At the r2SCAN ΔSCF level, an In atom (with a share of the trapped electrons; neighbours O at 2.19 and 2.21 Å; nearest metal Zn at 3.09 Å; 3.0 Å from the defect) at interstitial H (charge -1; as a hydroxyl; nearest metals Ga at 2.6 Å, Zn at 2.6 Å, Ga at 2.7 Å, Zn at 2.7 Å and In at 3.0 Å) in a-InGaZnO4 obtained at a quenching rate of 270 K ps⁻¹ (remark: not checked against measurements; a learned potential made the glass; it may ionize in a larger cell; metals trap two of the electrons, and in HSE06 such forms are almost never as stable as charge +1; includes a lasting rearrangement of the glass; without the cell's charged background, about 0.2 eV higher per unit of positive charge) shows a core-level In 3d binding-energy shift (relative to its element's mean in the defect-free film) of -0.81 eV.